| compound | space group | method | magnetic moment [Bohr magnetons per atom] |
|---|---|---|---|
| tetragonal Al1 Be1 Ni4 | P4/mmm, no. 123 | r²SCAN | 0.0 |